Crystal, Case, Method, Remark, Result
"hydroxylated monoclinic HfO₂(-111) surface (2.3 terminal OH/nm², 2.3 bridging OH/nm²)", "N atom (in C4H13N2OSn; bonded to 2 C and Sn, and to Hf of the surface) of the adsorbed product of the step O-Sn(NMe2)3* + H2O → O-Sn(NMe2)2(OH)* + HNMe2 (earlier: Sn(NMe2)4 binds at O-H and loses NMe2 as HNMe2), coverage 0.76 per nm²", r²SCAN+rVV10, the product may have lower forms, shortest bond length N-C 1.47 Å; longest bond length N-C 1.49 Å; bond length N-Sn 2.12 Å; bond length N-Hf (to the surface) 2.49 Å; height above the adsorbate-free surface's top heavy atom 0.7 Å
"chlorinated α-Al2O3(0001), with 5.1 terminal Cl and 5.1 bridging OH per nm²", "N atom (in C4H13N2Si; bonded to 2 C and Si) of the adsorbed product of the step O-H* + SiH(NMe2)3 → O-SiH(NMe2)2* + HNMe2, coverage 0.73 per nm²", r²SCAN+rVV10, the product may have lower forms, shortest bond length N-C 1.45 Å; longest bond length N-C 1.46 Å; bond length N-Si 1.68 Å; height above the adsorbate-free surface's top heavy atom 0.8 Å
clean Ta(110), "N atom (in C2H6N; bonded to 2 C, and to 2 Ta of the surface) of the adsorbed product of the step Hf(NMe2)4 → Hf(NMe2)3* + NMe2*, coverage 0.81 per nm²", r²SCAN+rVV10, the product may have lower forms, shortest bond length N-C 1.47 Å; longest bond length N-C 1.48 Å; shortest bond length N-Ta (to the surface) 2.24 Å; longest bond length N-Ta (to the surface) 2.25 Å; height above the adsorbate-free surface's top heavy atom 1.9 Å
"InGaZnO₄ (amorphous, 6.9 surface OH per nm²)", "N atom (in C8H23N2Si; bonded to 2 C and Si, and to Ga of the surface) of reacted SiH2(NEt2)2 (turned into C8H23N2Si (with H from the slab, on Ga and O)), coverage 0.43 per nm²", r²SCAN+rVV10, "one small patch, and a learned potential made the glass; the surface is metastable, as it has a lower form; other products may be lower", shortest bond length N-C 1.49 Å; longest bond length N-C 1.50 Å; bond length N-Si 2.01 Å; bond length N-Ga (to the surface) 1.98 Å; height above the adsorbate-free surface's top heavy atom 0.8 Å
"SiO₂(101) (α-cristobalite, single SiOH: 4.9 nm⁻²)", "N atom (in C8H20HfN2; bonded to 2 C and Hf; one of 2 alike) of the adsorbed product of the step O-Hf(NEt2)3* + H → O-Hf(NEt2)2* + HNEt2 (earlier: Hf(NEt2)4 binds at O-H and loses NEt2 as HNEt2), coverage 0.61 per nm²", r²SCAN+rVV10, the product may have lower forms, shortest bond length N-C 1.46 Å; longest bond length N-C 1.47 Å; bond length N-Hf 2.01 Å; height above the adsorbate-free surface's top heavy atom 2.5 Å